PET-OMat-S (machine-learned potential) run on Pd5PtMn2 [P4/mmm], +0.8% biaxial strain in the (110) plane finished: mean atomic volume = 15 Å³ per atom